DFT results

Calculations on an adsorbed Mo monomer on Ir(111) stretched biaxially by 3% with r2SCAN+rVV10 yield a distance to the nearest Ir atom (at its lowest site) of 2.35 Å, a height above the clean surface's outermost atom (at its lowest site) of 1.54 Å, a Bader charge (at its lowest site) of 0.86 e and a magnitude of its Hirshfeld spin moment (at its lowest site) of 0.00 μB.